A neutral In monovacancy (site 2 of 2) in Zr12In3Ga (P4/mmm, tetragonal) (32 atoms per supercell) was studied in PBEsol, where its density of states within about 0.4 eV of the Fermi level equals 0.983 states/eV per atom.

Within optPBE-vdW, Cu9GaAl2 (P4/mmm, tetragonal) is found to have a density of states within about 0.4 eV of the Fermi level of 0.285 states/eV per atom.